Calculated properties

## amorphous AlF3 (a-AlF3), reaction Al* + 3 F* + 3 CH4(g) → Al vacancy + Al(CH3)3(g) + 3 HF(g) at a top Al atom (originally bonded to 5 F), 1.39 nm² cell
r2SCAN+rVV10 results
remark: this method missed its lab check on which materials etch; one site of one small amorphous model
overall reaction energy per removed atom: 10.36 eV